* gaseous AlH2(OtBu)⁺, doublet, cation of: (tert-butoxo)dihydridoaluminium: ωB97X-D3(BJ) energy of zero-point vibrations 3.736 eV
* gaseous Ru(acac)3⁻, singlet, anion of: tris(acetylacetonato)ruthenium: ωB97X-D3(BJ) energy of zero-point vibrations 9.264 eV